Computed values

r²SCAN+rVV10 run on (101)-oriented alpha-cristobalite SiO2 with 4.9 Q3 Si-OH surface sites per nm², loss peak (mostly the O-H stretch of OH bonded to Si) in the infrared difference spectrum (after less before, reacting groups only, field normal to the surface, 20 cm-1 line width) of the step O-SiMe3* + AlMe2(OiPr) → O-AlMe(OiPr)* + SiMe4 (earlier: SiMe3(NMe2) binds at O-H and loses NMe2 as HNMe2), 1.6 nm² cell (remark: not checked against measurements; the product may have lower forms) finished: IIR lost per cell (one line of equal height) = 29 km/mol